Simulation summary

1. orthorhombic Sc2CaO4 (Pnma): r2SCAN bulk modulus B_0 158 GPa
2. monoclinic RuSb4 (C2/m): r2SCAN bulk modulus B_0 85 GPa
3. orthorhombic SnPdCa (Pnma): r2SCAN+rVV10 bulk modulus B_0 77 GPa
4. In2TeSe (P-6m2): r2SCAN bulk modulus B_0 17 GPa
5. monoclinic Fe2O5Te (P2_1/c): r2SCAN+U bulk modulus B_0 102 GPa
6. orthorhombic Y3Te4 (Cmmm): r2SCAN bulk modulus B_0 46 GPa
7. wurtzite InP (P63mc): r2SCAN+rVV10 bulk modulus B_0 70 GPa [measured: InP (cubic, F-43m): bulk modulus = 71 GPa]
8. ScHfN2 (P4/mmm): r2SCAN bulk modulus B_0 252 GPa